First-principles data

compound; system; theory; remark; result
reaction Ru(dmbd)(CO)3(g) + 1/2 (CH3)3CNH2(g) → Ru(s) + 3/2 dmbd(g) + 3/2 CO2(g) + 1/2 HCN(g); dmbd: 2,3-dimethylbutadiene; rev-vdW-DF2; this method missed its lab check, putting depositions too far uphill; "electronic reaction energy 0.79 eV; reaction free energy with each gas at 1 bar (200 °C) -0.58 eV; reaction free energy with each gas at 1 bar (300 °C) -0.85 eV; reaction free energy with each gas at 1 bar (400 °C) -1.11 eV"
gas-phase reaction SiMe3(NMe2) + HF → SiMe2F(NMe2) + CH4; -; PBE0-D3(BJ); -; "magnitude of the transition state's imaginary frequency 816 cm-1; F-H distance in the transition state (breaking bond) 1.232 Å; Si-C distance in the transition state (breaking bond) 2.198 Å; C-H distance in the transition state (forming bond) 1.291 Å; Si-F distance in the transition state (forming bond) 2.106 Å"